Calculated properties

- bare Mo(110) versus amorphous Si3N4 with 4.3 NH2 and 4.3 NH per nm², initial uptake of MoOF4 after the inhibitor (dimethylamino)trimethylsilane (100 Pa; a full layer wherever it stays), precursor at 10 Pa: transition-state theory on rev-vdW-DF2//r2SCAN+rVV10 (no better than guessing on published processes) (remark: this method missed its lab check on sticking probabilities; first steps on ideal surfaces, not a film's selectivity; one patch of a glass that a learned potential made; the slab has a lower form; this approach missed its lab check on selectivity; uptake on Mo(110) may be too high) log10 uptake rate on Mo(110) minus log10 uptake rate on Si₃N₄ at 250 °C 0.0, log10 uptake rate on Mo(110) minus log10 uptake rate on Si₃N₄ at 400 °C 0.1, log10 uptake rate on Mo(110) minus log10 uptake rate on Si₃N₄ at 550 °C 0.2